We ran HSE06 on r2SCAN geometries on an O atom (bonded to 1 In and 2 Ga; 3.65 Å from the defect) at an O vacancy holding one H (charge -1; as H on metal; the missing O was bonded to 4 Ga; nearest metals Ga at 1.4 Å, Ga at 1.8 Å, Ga at 2.3 Å, Ga at 2.5 Å and Ga at 3.3 Å) in amorphous ternary oxide containing indium and gallium in a mole ratio of 1 to 5 (remark: such values missed their lab check; a learned potential made the glass; it may ionize in a larger cell; metals trap two of the electrons, and in HSE06 such forms are almost never as stable as charge +1) and found that its ¹⁷O quadrupolar coupling constant C_Q is 5.09 MHz. When an O atom (bonded to 2 In and 1 Ga at 1.83 to 2.14 Å) in amorphous indium gallium zinc oxide with an atomic ratio of In:Ga:Zn = 1:4:1 (no defects, quench #7) is calculated with DFT-r2SCAN (remark: such values missed their lab check; a learned potential made the glass), the ¹⁷O quadrupolar coupling constant C_Q is 5.50 MHz and the electric field gradient asymmetry parameter is 0.47. We ran HSE06 on r2SCAN geometries on an O atom (bonded to 2 In and 1 Zn at 1.92 to 2.09 Å) in amorphous In-Ga-Zn oxide (In:Ga:Zn = 2:1:3) (defect-free, quenched sample 3) (remark: such values missed their lab check; a learned potential made the glass) and found that its ¹⁷O quadrupolar coupling constant C_Q is 5.24 MHz. We ran DFT-r2SCAN on an O atom (bonded to 3 Ga; 3.65 Å from the defect) at an O vacancy holding two H (charge +2; as one H on metal and a hydroxyl; the missing O was bonded to 3 Ga; nearest metals Ga at 1.9 Å, Ga at 2.0 Å, Ga at 2.1 Å, Zn at 3.0 Å and Ga at 3.1 Å) in amorphous ternary oxide containing gallium and zinc in a mole ratio of 5 to 1 (remark: such values missed their lab check; a learned potential made the glass) and found that its ¹⁷O quadrupolar coupling constant C_Q is 5.53 MHz and its electric field gradient asymmetry parameter is 0.29.